Simulation summary

* In4AlPSb4 (space group R3m): PET-OMAD-S (machine-learned potential) ΔH$_{f}$ -0.1 eV atom⁻¹
* vanadium aluminum carbide (space group R3m, no. 160): BEEF-vdW density of states N(E) averaged over approximately E$_{F}$ ± 0.2 eV 0.562 states/eV per atom, mean carrier speed at the Fermi energy 3.073 10⁵ m/s, direction-averaged ω$_{p}$ 3.953 eV, unscreened plasma energy in the basal plane 4.608 eV, c-axis Drude plasma frequency 2.098 eV, direction-averaged resistivity scaling figure of merit (ρ$_{0λ}$) 11.66 10⁻¹⁶ Ω m²
* Nb2CuGe (space group P4/mmm): MACE-MPA-0 (machine-learned potential) C$_{44}$ 100.6 GPa, Poisson's ratio (Hill) 0.382
* Ag4CuAu3Sb4 (space group I-42m): r²SCAN density of states N(E) averaged over approximately E$_{F}$ ± 0.4 eV 0.306 states/eV per atom, Γ-point frequency of the computational cell's topmost phonon branch 155.1 cm⁻¹, E$_{mix}$ (ref. AgCuSb and AgAuSb, both P4/nmm) 4.412 meV per atom